DFT results

[DFT-LDA] rhombohedral PdAu (R-3m), neutral Pd vacancy (VPd), 32-atom host supercell (remark: doubtful): N(E) within ~0.4 eV of EF = 0.660 states/eV per atom
[vdW-DF-cx] orthorhombic FeCo4 (Immm), (001) face, d_slab = 18.9 Å: N(E) within ~0.2 eV of EF = 1.069 states/eV per atom, spin polarization near EF = -69.07 %, maximum site-projected spin moment = 2.623 Bohr magnetons